Calculated properties

With r²SCAN, we obtain for LaSbO<sub>2</sub>Se (space group I4mm, No. 107) a formation energy of -2.2 eV/atom.
Calculations on RbGeBr<sub>3</sub> (space group Pna2<sub>1</sub>, No. 33) with r²SCAN+rVV10 yield a formation energy of -1.2 eV/atom.
Calculations on Pb<sub>3</sub>MgLi<sub>2</sub> (space group P4/mmm, No. 123) with r²SCAN yield a formation energy of -0.2 eV/atom.
With r²SCAN+D4, we obtain for Mo<sub>2</sub>TeS<sub>3</sub> (space group P3m1, No. 156) a formation energy of -0.8 eV/atom.